Formula; Space group; Method; Result
La11Au4In9; Cmmm; DFT-r2SCAN; "number of electrons in occupied 5s states per In atom 1.2; In 5s-band center vs. EF (occupied states) -5.43 eV; number of electrons in occupied 5p states per In atom 2.1; In 5p-band center vs. EF (occupied states) -1.68 eV"
LiY2MnS5; Cmc21; DFT-r2SCAN; "largest sphere-integrated spin magnetic moment 3.42 μ_B; energy by which the best altermagnetic configuration is favored over the best non-altermagnetic one -85 meV per magnetic atom"
C6H8Li2O10S2; P-1; r2SCAN with spin–orbit coupling; "SOC-induced valence-band spin splitting 0.00 meV; spin-splitting coefficient αVB 0.00 eV Å; spin-orbit-induced spin splitting in the conduction band 0.00 meV; linear spin-splitting coefficient of the conduction band 0.00 eV Å"
Ba5Ga5Bi; P-6m2; DFT-r2SCAN; "L* value 74; CIE 1976 a* coordinate 3; CIE 1976 b* coordinate -1; chroma C* 4"
Zr3Rh; Cmcm; DFT-r2SCAN; D(EF) 0.98 per eV per atom
BiNiF6; P312; DFT-HSE06; theoretical minimum vertical gap between the valence and conduction bands 1.37 eV
Sc3GeTe2; C2/c; DFT-r2SCAN; formation energy -1.2 eV atom⁻¹
Hf2VSi2; P4/mbm; DFT-r2SCAN; theoretical energy band gap 0.0 eV